DFT results

| formula | symmetry | method | result |
|---|---|---|---|
| BePtSi | Pnma | r2SCAN meta-GGA | unscreened free-carrier plasma energy ħω_p 2.94 eV; minimum unscreened plasma energy over polarizations 2.33 eV; lowest bulk plasmon energy 20.78 eV; solar absorptivity of the opaque material 52 %; T_vis of a 10 nm film 22 %; width of the hyperbolic region 0.03 eV |
| LaMo2O9Sb | C2/c | r2SCAN meta-GGA | occupation n_5s per Sb atom 1.5; DOS-weighted average of E − E_VBM over occupied Sb 5s states -5.65 eV; occupation n_5p per Sb atom 1.5; DOS-weighted average of E − E_VBM over occupied Sb 5p states -3.11 eV; occupation n_2p per O atom 4.8; DOS-weighted average of E − E_VBM over occupied O 2p states -2.51 eV |